{"formula": "Lu₄C₃", "sg": "#220", "xc": "DFT-LDA", "remark": "doubtful: it includes the strain energy of another functional's geometry", "energy of formation [eV per atom]": -0.37}
{"formula": "AsSeCl", "sg": "#12", "case": "2D form, 1L", "xc": "r²SCAN", "remark": "doubtful: it includes the strain energy of another functional's geometry", "energy of formation [eV per atom]": -0.38}
{"formula": "Nb6Mo5Al", "sg": "Immm", "xc": "PET-MAD-S 1.6 (machine-learned potential)", "energy of formation [eV per atom]": -0.17}
{"formula": "AgCa₂", "sg": "#139", "xc": "OFR2", "remark": "doubtful: it includes the strain energy of another functional's geometry", "energy of formation [eV per atom]": -0.17}
{"formula": "Mn₂SiGe₃", "sg": "#38", "xc": "DFT-LDA", "remark": "not the ground state", "energy of formation [eV per atom]": -0.05}
{"formula": "Ti2WCo3Al3", "sg": "Amm2", "xc": "HSE", "remark": "doubtful: it includes the strain energy of another functional's geometry", "energy of formation [eV per atom]": -0.02}
{"formula": "Y2Sb4O8BrCl", "sg": "I4/mmm", "xc": "DFT-LDA", "energy of formation [eV per atom]": -2.47}
{"formula": "GdTe₂ (gadolinium ditelluride)", "sg": "#129", "xc": "HSE", "remark": "doubtful: it includes the strain energy of another functional's geometry", "energy of formation [eV per atom]": -1.35}